With transition-state theory on HSE06-D3(BJ)//r²SCAN+rVV10, we obtain for the reaction O-Mn(C5H5)* + H2O → O-Mn(OH)* + CpH (co-reactant's ligand exchange; following O-H* + MnCp2 → O-Mn(C5H5)* + CpH; the grafted Mn is bonded to one O and one OH of the surface) on hydroxylated α-cristobalite SiO$_2$(101) with 4.9 single silanols per nm² (1.63 nm² cell) (remark: r2SCAN+rVV10 missed its lab check on barriers; a lower path may exist; the products lie above the transition state; the reference surface isn't in its lowest form; the reference surface relaxed to a lower form) a log k (base 10, s⁻¹) referenced to the adsorbed state, T = 300 °C of 7.3 and a log k (base 10, s⁻¹) referenced to the adsorbed state, T = 400 °C of 8.1.